Simulation summary

Formula; Symmetry; System; Theory; Result
MgAl2SnO6; #164; at 4.5 GPa; PBEsol+D3; volume 10.5 A^3/atom
LaW2Si2C; #123; -; HSE; electronic density of states near the Fermi level (within about 0.2 eV) 0.260 states/eV per atom
NbV4Rh5; P4/mmm; -1.2% uniaxial strain along [100]; r²SCAN; "electronic density of states near the Fermi level (within about 0.2 eV) 1.010 states/eV per atom; strain energy 2.101 meV per atom; uniaxial normal stress (compression negative) -4.271 GPa"
RuCoNi; P3m1; -; r²SCAN; formation energy 0.12 eV per atom